DFT-PBEsol predicts that a random distribution of silicon vacancies in orthorhombic NiSi (nickel monosilicide) in Pnma (Si-site fraction 12%, overall site fraction 6.2/100) (remark: many defects may have changed form on relaxing; a cell changed shape, which a film might not allow) has a g(EF), electronic density of states per atom at the Fermi level of 0.32 states/(eV atom).